gas-phase oxidative addition Ru(Me-amd)2(CO) + CH3OH → RuH(Me-amd)2(CH3O)(CO), Me-amd: N,N'-dimethylacetamidinate | ωB97X-D3(BJ) | q$_{Hirshfeld}$(Ru) in the first reactant: 0.47 e | second reactant's reacting O–H bond length: 0.96 Å | O–H Mayer bond order in the second reactant (reacting bond): 0.98 | Hirshfeld partial charge on the O atom of the second reactant: -0.26 e
gas-phase oxygen transfer Ru(CH3)Cp(CO) + N2O → RuO(CH3)Cp(CO) + N2 | ωB97X-D3(BJ) | q$_{Hirshfeld}$(Ru) in the first reactant: 0.32 e | second reactant's reacting N–O bond length: 1.18 Å | N–O Mayer bond order in the second reactant (reacting bond): 1.74 | q$_{Hirshfeld}$(N) at the reaction site in reactant 2: 0.22 e